DFT results

Q: What does r2SCAN+rVV10 give for trigonal CdSn2SSe2 in P3m1, No. 156?
A: The atomic volume is 24.6 Å^3/atom.

Q: What does DFT-PBEsol give for cubic K2TlScBr6 in Fm-3m, No. 225 (at 4 GPa)?
A: The atomic volume is 31.9 Å^3/atom.

Q: What does PBE+D3(BJ) give for trigonal In2GaSeS3 in P3m1, No. 156 (at 1.5 GPa)?
A: The lattice constant a is 3.903 angstrom, the c-axis length is 12.59 angstrom, the density ρ is 4.745 g/cm³, the mean NN distance is 2.468 angstrom, the shortest In–neighbor distance in the first coordination shell is 2.514 angstrom and the longest In bond length in the first coordination shell is 2.772 angstrom.

Task: estimate the MACE-MPA-0 (machine-learned potential) result for trigonal Nb8Al2C3N3 in P-3m1, No. 164.
Answer: formation energy from the elements -0.70 eV/atom

Q: What does DFT-PBEsol give for monoclinic ordered In0.5Ga0.5As in Cm, No. 8 (-3% biaxial strain in the (001) plane)?
A: The atomic volume is 24.3 Å^3/atom.

Q: What does DFT-PBEsol give for rhombohedral aluminium oxide in R-3, No. 148 (-0.8% biaxial strain in the (0001) plane)?
A: The strain energy E_s is 2.158 meV atom⁻¹ and the average in-plane stress (σ_xx + σ_yy)/2 (tensile > 0) is -4.523 GPa.

Q: What does DFT-PBE give for orthorhombic Ba2Ni2Al in Fdd2, No. 43?
A: The atomic volume is 25.0 Å^3/atom.

Task: estimate the mBJ result for trigonal Na2SO in P31m, No. 157 (remark: doubtful).
Answer: direction-averaged hole mass m_h (harmonic mean) 4.978 m₀